{"compound": "(0001)-oriented β-Si3N4 covered by NH2 and NH species at respective areal densities of 6.0 and 6.0 per nm²", "system": "etch step (*N)2SiF2 + HCOOH(g) → (*N)SiF2(OCHO) + *NH (HCOOH breaking the Si-N back bond; once the site has reacted with 1 HF; the site also has a dative bond to *NH2), 1.50 nm² surface cell", "method": "transition-state theory on r²SCAN+rVV10", "remark": "this method missed its lab check on barriers", "log10(r/s⁻¹) for barrier crossing per vacant site from the gas at 1 Torr and 250 °C": -24.2, "log10(r/s⁻¹) for barrier crossing per vacant site from the gas at 1 Torr and 600 °C": -14.7, "log10 k (k in s⁻¹, reaction from the adsorbed state, 25 °C)": -43.9, "log10 k (k in s⁻¹, reaction from the adsorbed state, 250 °C)": -20.3, "log10 k (k in s⁻¹, reaction from the adsorbed state, 600 °C)": -7.8}
{"compound": "Si(110) surface with all other surface sites capped by H", "system": "reaction SiH4(g) → SiH3* + H* (dissociative adsorption; SiH3 goes to the Ge atom and H to the Si atom) at two bonded surface atoms (bare Si and bare Ge), 1.25 nm² surface cell", "method": "transition-state theory on r²SCAN+rVV10", "remark": "this method missed its lab check on barriers", "log10(rate/s⁻¹) per free site from the gas at 1 Torr, 400 °C": 1.6, "log10(rate/s⁻¹) per free site from the gas at 1 Torr, 600 °C": 1.9, "log10(rate/s⁻¹) per free site from the gas at 1 Torr, 800 °C": 2.1, "log10(rate/s⁻¹) per free site from the gas at 1 Torr, 1000 °C": 2.2, "log10 of the surface reaction rate constant in s⁻¹, starting from the adsorbed state, at 400 °C": 8.8, "log10 of the surface reaction rate constant in s⁻¹, starting from the adsorbed state, at 600 °C": 9.5}